Computed values

compound; symmetry; system; method; remark; substitution energy [eV]
BiO8Sc2W; Cmmm, orthorhombic; point defect N_O (next to 2 Sc and 1 W), site fraction 1/16; r²SCAN; -; 4.97
GaMg6Zn; Fmmm, orthorhombic; point defect Au_Mg (next to 2 Ga, 8 Mg and 2 Zn), site fraction 1/24; optB88-vdW; doubtful: it includes the strain energy of another functional's geometry; -1.01